When a (10-10) film of SrPt2CuSi2 (about 11 Å thick (on the ordered crystal's own axes), with Co for the outermost Pt) is calculated with HSE06 hybrid DFT, the magnetization M is 0.21 μB per atom.

When a W-on-Mo substitution (W_Mo) in scheelite-type CaMoO4 in I41/a (1-in-8 replacement) is calculated with DFT-LDA (remark: doubtful: it includes the strain energy of another functional's geometry), the substitution energy is -0.26 eV.

When the (10-10) surface of Sc3Pt3CuGe2 in P-62m (11.4 Å film) is calculated with HSE06 hybrid DFT, the density of states within about 0.2 eV of the Fermi energy is 0.478 states/eV per atom.

We ran mBJ on SrRuCoO6 in P312 and found that its highest spin magnetic moment among all atomic sites is 0.861 μ_B.

We ran DFT (PBEsol) on ordered W0.1Mo0.9 in P4/mmm and found that its mean atomic volume is 15.4 Å³/atom.

When a sheet of HfZrS2Te2 in C2/m (3 layers) is calculated with r2SCAN+D3(BJ), the cleavage energy Ecl is 0.33 J m-2.

We ran r2SCAN meta-GGA on a neutral H interstitial in NdPd3S4 in Pm-3n (32-atom cell, from the pure elements) (remark: doubtful: it includes the strain energy of another functional's geometry) and found that its energy of formation is 0.61 eV.

When a nanosheet of FeNiTe is calculated with HSE06 hybrid DFT (remark: doubtful: the cell's symmetry or starting geometry may have kept it from a lower structure), the electron work function is 4.62 eV.

When Ti2TaGe in P4/mmm is calculated with HSE12+SOC, the calculated band-gap energy is 0.00 eV.

When a neutral Y-site vacancy (V_Y) (14-fold site) in Y4AuAl3 in P4/mmm (32-atom cell, chemical potentials of the pure elements) is calculated with r2SCAN meta-GGA, the energy of formation is 1.61 eV.

We ran r2SCAN+SOC on a Cu-on-Ag substitution (Cu_Ag) in Ba4MgAg2 in P63/mmc (1-in-12 replacement) and found that its density of states within about 0.4 eV of the Fermi energy is 0.913 states/eV per atom.

We ran rVV10 on Bi2O2BrI in P4mm (remark: without LO-TO splitting) and found that its top zone-centre optical mode is 423 cm-1.